Calculated properties

## Al1 As3 Sr3 in Pnma
r2SCAN+rVV10 shifted to the HSE06 gap results
calculated absorption edge offset above Eg: 0.29 eV
direct-transition absorption onset at α = 10 × 10⁴ cm⁻¹: 2.61 eV
direct absorption coefficient at 589 nm: 5.2 per μm
ideal solar conversion efficiency of a 0.5 micron thick PV cell without phonon-assisted absorption: 23.2 %

## As4 Ba1 Sr2 in Fdd2
r2SCAN+rVV10 shifted to the HSE06 gap results
calculated absorption edge offset above Eg: 0.20 eV
direct-transition absorption onset at α = 10 × 10⁴ cm⁻¹: 1.73 eV
direct absorption coefficient at 589 nm: 31 per μm
ideal solar conversion efficiency of a 0.5 micron thick PV cell without phonon-assisted absorption: 26.9 %

## KLi6IrO6 in R-3m
r2SCAN shifted to the HSE06 gap results
calculated absorption edge offset above Eg: 0.09 eV
direct-transition absorption onset at α = 10 × 10⁴ cm⁻¹: 1.83 eV
direct absorption coefficient at 589 nm: 5.9 per μm
ideal solar conversion efficiency of a 0.5 micron thick PV cell without phonon-assisted absorption: 19.3 %

## Ca1 Pb3 S4 in Cmmm
r2SCAN shifted to the HSE06 gap+SOC results
calculated absorption edge offset above Eg: 0.04 eV
direct-transition absorption onset at α = 10 × 10⁴ cm⁻¹: 1.66 eV
direct absorption coefficient at 589 nm: 18 per μm
ideal solar conversion efficiency of a 0.5 micron thick PV cell without phonon-assisted absorption: 7.0 %